Simulation summary

Compound & Case & Method & Mean Re–O bond distance [Å] & Mean Re–C bond distance [Å] & Shortest intermolecular O···H distance [Å] & Shortest intermolecular O···C distance [Å] & Closest intermolecular H···H contact [Å] & Closest intermolecular Re···Re contact [Å] \\
\hline
solid Re(Et)O3 & molecular crystal, space group P21/c, 4 formula units per primitive cell & rev-vdW-DF2 & 1.730 & 2.069 & 2.49 & 3.32 & 2.49 & 4.36 \\